Calculated properties

r2SCAN meta-GGA run on orthorhombic Sr2GaCmO5 in Fmmm finished: density of states effective mass for electrons = 0.45 m0, conduction band effective density of states Nc at 300 K = 7.5e+18 cm⁻³, CB1–CB2 separation within the CBM spin channel = 0.19 eV, hole mass = 2.4 m0, hole DOS effective mass = 5.3 m0, effective DOS Nv (T = 300 K) = 3.1e+20 cm⁻³
r2SCAN meta-GGA run on orthorhombic ZrZnAl in Imma finished: shear modulus μ = 85.3 GPa, elastic modulus (E) = 206 GPa, Poisson ratio (ν) = 0.21, volumetric mass density = 5.97 g/cm3, bulk modulus B = 118 GPa, universal anisotropic index = 0.04
r2SCAN meta-GGA run on Sr6Ga5N in R-3c finished: occupation n_4s per Ga atom = 1.3, occupied Ga 4s band centre relative to EF = -5.72 eV, occupation n_4p per Ga atom = 2.7, occupied Ga 4p band centre relative to EF = -1.99 eV, occupation n_2p per N atom = 4.8, occupied N 2p band centre relative to EF = -2.13 eV
r²SCAN+U run on rhombohedral Co3B7O13Cl in R3c finished: average Bader volume of Co = 10.8 Å³, average Bader volume of B = 1.2 Å³, average Bader volume of O = 11.8 Å³, average Bader volume of Cl = 27.0 Å³
r²SCAN+U run on Ca2FeVO6 in P21/c finished: bulk modulus divided by modulus of rigidity = 1.87, longitudinal speed of sound = 8.51 km s⁻¹, S-wave velocity VS = 4.76 km s⁻¹, Debye-averaged speed of sound = 5.30 km s⁻¹, Debye characteristic temperature = 712 K, minimal lattice thermal conductivity (k_min) = 2.0 W/(m·K)
r2SCAN meta-GGA run on orthorhombic Ta4NbRh in Cmmm finished: tantalum 5d density of states at the Fermi energy per eV per tantalum atom = 0.45, niobium 4d density of states at the Fermi energy per eV per niobium atom = 0.51, rhodium 4d density of states at the Fermi energy per eV per rhodium atom = 0.30
r2SCAN meta-GGA run on BaAg2SnGe in I4mm finished: mean Bader charge on barium atoms = 1.28 e, mean Bader charge on silver atoms = -0.30 e, mean Bader charge on tin atoms = -0.21 e, mean Bader charge on germanium atoms = -0.46 e
r2SCAN meta-GGA run on tetragonal NpCuAs2 in P4/nmm finished: mean Bader charge on neptunium atoms = 1.53 e, mean Bader charge on copper atoms = 0.12 e, mean Bader charge on arsenic atoms = -0.82 e